Compound & System & Theory & Remark & Result \\
\hline
amorphous In-Ga-Zn oxide (In:Ga:Zn = 1:3:2) & Ga atom (bonded to 4 O; 2.38 Å from the defect) at an O vacancy (charge +2; the missing O was bonded to 2 In and 1 Ga; nearest metals Ga at 2.0 Å, Ga at 2.4 Å, In at 2.4 Å, In at 3.0 Å and Ga at 3.0 Å) & r2SCAN & such values missed their lab check; a learned potential made the glass; includes a lasting rearrangement of the glass & ⁷¹Ga quadrupolar coupling constant C_Q 20.5 MHz; quadrupole asymmetry parameter η 0.42 \\
amorphous InGaZnO4 of low density (5.24 g/cm³) & Ga atom (bonded to 4 O; 2.70 Å from the defect) at interstitial H (charge +1; as a hydroxyl; nearest metals In at 2.6 Å, Zn at 2.6 Å, Ga at 2.7 Å, In at 2.8 Å and Zn at 2.8 Å) & r2SCAN & such values missed their lab check; a learned potential made the glass; the sign means little, as η is near 1 & ⁷¹Ga quadrupolar coupling constant C_Q 15.6 MHz; quadrupole asymmetry parameter η 0.98 \\
amorphous Ga2O3 & Ga atom (bonded to 5 O; to 4 O without the defect; 3.42 Å from the defect) at an O vacancy holding one H (charge +1; as H on metal; the missing O was bonded to 3 Ga; nearest metals Ga at 1.8 Å, Ga at 2.0 Å, Ga at 2.3 Å, Ga at 3.1 Å and Ga at 3.2 Å) & r2SCAN & such values missed their lab check; a learned potential made the glass; the sign means little, as η is near 1 & ⁷¹Ga quadrupolar coupling constant C_Q -11.5 MHz; quadrupole asymmetry parameter η 0.90 \\
a-In-Ga-O (cation ratio In:Ga = 1:1) & Ga atom (bonded to 5 O at 1.92 to 2.01 Å), melt-quench model no. 1, without defects & LAK on r2SCAN geometries & such values missed their lab check; a learned potential made the glass & ⁷¹Ga quadrupolar coupling constant C_Q 11.3 MHz \\